With HSE06, we obtain for an Au dopant on a Pt site (Au<sub>Pt</sub>) (next to 9 Cu and 3 Pt) in intermetallic PtCu (space group Pmc2<sub>1</sub>) (1 in every 12 substituted) a density of states within about 0.4 eV of the Fermi level of 0.419 states/eV per atom.
With LDA, we obtain for an Ag dopant on a Pd site (Ag<sub>Pd</sub>) (next to 4 Cu, 4 In and 3 Ni) in intermetallic PdNiCuIn<sub>2</sub> (space group P3m1) (x_Ag = 25%) a density of states within about 0.4 eV of the Fermi level of 0.470 states/eV per atom.
Calculations on the neutral Ta vacancy (V<sub>Ta</sub>) (next to 4 Mo and 4 Ta) in intermetallic Ta<sub>2</sub>WMo<sub>2</sub> (space group Fmm2) (simulation box of 35 atoms) with BEEF-vdW yield a density of states within about 0.4 eV of the Fermi level of 0.697 states/eV per atom.
With PBEsol, we obtain for a neutral Ti self-interstitial (Ti<sub>i</sub>) in intermetallic Ti<sub>6</sub>PtSn<sub>2</sub> (space group P-62m) (simulation box of 27 atoms) a density of states within about 0.4 eV of the Fermi level of 1.055 states/eV per atom.
Calculations on intermetallic Y<sub>3</sub>ScIr<sub>4</sub> (space group P4/mmm) with PBEsol yield a density of states within about 0.4 eV of the Fermi level of 0.393 states/eV per atom.
With BEEF-vdW, we obtain for S substituting for O in CuRh2O4 (space group I41/amd) (1 in 16) a density of states within about 0.4 eV of the Fermi level of 0.830 states/eV per atom, a spin polarisation near the Fermi level of -18.15 %, a net spin moment of the cell of 2.995 μB and a largest spin moment on one atom of 0.271 μB.
Calculations on a Fe dopant on a Sn site (Fe<sub>Sn</sub>) in scandium titanium tin nitride (Sc<sub>2</sub>TiSnN) (space group P4/mmm) (x_Fe = 25%) with SCAN+rVV10 yield a density of states within about 0.4 eV of the Fermi level of 0.607 states/eV per atom.
Calculations on the neutral S vacancy (V<sub>S</sub>) (next to 1 Hf and 2 Nb) in tin hafnium niobium sulfide (SnHfNb<sub>2</sub>S<sub>8</sub>) (space group P2/m) (simulation box of 24 atoms) with rVV10 yield a density of states within about 0.4 eV of the Fermi level of 0.400 states/eV per atom.
Calculations on an Ag dopant on a Cu site (Ag<sub>Cu</sub>) (site 1 of 2) in intermetallic SrCu<sub>3</sub> (space group R-3m) (x_Ag = 4.17%) with PBEsol yield a density of states within about 0.4 eV of the Fermi level of 0.399 states/eV per atom.
Calculations on a neutral Cu vacancy (10-fold site) in La2Cu6P3 (space group P31m) (33-atom cell) with PBEsol yield a density of states within about 0.4 eV of the Fermi level of 0.392 states/eV per atom.
Calculations on a neutral La-on-Ga antisite (5-fold site) in LaRhGa3 (space group I4mm) (25-atom cell) with PBEsol yield a density of states within about 0.4 eV of the Fermi level of 0.557 states/eV per atom.
Calculations on intermetallic Ca<sub>4</sub>Cd<sub>3</sub>AuZn<sub>8</sub> (space group Cm) with PBEsol yield a density of states within about 0.4 eV of the Fermi level of 0.526 states/eV per atom and an energy of mixing from CaAuZn2 and CaCdZn2 in the Cmcm structure of 6.971 meV/atom.
Calculations on a neutral Zr vacancy (site 2 of 3) in Hf5Zr3C8 (space group P3m1) (48-atom cell) with r2SCAN yield a density of states within about 0.4 eV of the Fermi level of 0.241 states/eV per atom.
With r2SCAN, we obtain for V<sub>2</sub>Pt<sub>2</sub>SSe<sub>7</sub> (space group Pm) a density of states within about 0.4 eV of the Fermi level of 0.262 states/eV per atom, a spin polarisation near the Fermi level of 54.14 % and a largest spin moment on one atom of 1.289 μB.
With r2SCAN, we obtain for a neutral Si-on-Rh antisite in NbRhSi (space group Pnma) (24-atom cell) a density of states within about 0.4 eV of the Fermi level of 0.443 states/eV per atom.
With r2SCAN+rVV10, we obtain for a Ga dopant on a Ni site (Ga<sub>Ni</sub>) in nickel cobalt sulfide (NiCo<sub>2</sub>S<sub>4</sub>) (space group I4<sub>1</sub>/amd) (1 in every 4 substituted) a density of states within about 0.4 eV of the Fermi level of 0.498 states/eV per atom.